Calculated properties

With r²SCAN+D3(BJ), we obtain for Si2STe3 (Cm) an effective mass of electrons of 0.53 m0.
Calculations on Mn2SnO4 (Cmmm) with DFT-r2SCAN yield an effective mass of electrons of 0.35 m0.
With DFT (LDA), we obtain for Li2ZrI6 (R-3) an effective mass of electrons of 1.30 m0.
Calculations on SbAlF6 (R-3) with vdW-DF2 yield an effective mass of electrons of 1.01 m0.
With r²SCAN-L, we obtain for MgZnGe2As4 (I-4) an effective mass of electrons of 0.06 m0.
With DFT-r2SCAN, we obtain for AuAlSe2 (P4_2/m) an effective mass of electrons of 0.55 m0.
Calculations on ZnTiTeO6 (P312) with DFT-PBEsol yield an effective mass of electrons of 0.43 m0.
Calculations on Na2PdO3 (C2/m) with r²SCAN+D3(BJ)-ATM yield an effective mass of electrons of 1.38 m0.
Calculations on KNa3H2O2Cl2 (Pm) with DFT-r2SCAN yield an effective mass of electrons of 0.45 m0.
With DFT-HSE06, we obtain for Mg2PbO4 (Fd-3m) an effective mass of electrons of 0.24 m0.
Calculations on RbMg4Sb3 (P4/mmm) with vdW-DF2 yield an effective mass of electrons of 0.27 m0.
With DFT-r2SCAN, we obtain for K2Ca2BiAs (P4mm) an effective mass of electrons of 0.22 m0.
With DFT-PBEsol, we obtain for BaIn2PbCl6 (R3) an effective mass of electrons of 1.21 m0.
With BEEF-vdW, we obtain for Mg3ZnSeTe3 (Pm) an effective mass of electrons of 0.16 m0.
Calculations on KNaCdSiS2Se2 (P1) with DFT-PBEsol yield an effective mass of electrons of 0.22 m0.
With DFT-r2SCAN, we obtain for Ag2SCl6 (C2/m) an effective mass of electrons of 0.83 m0.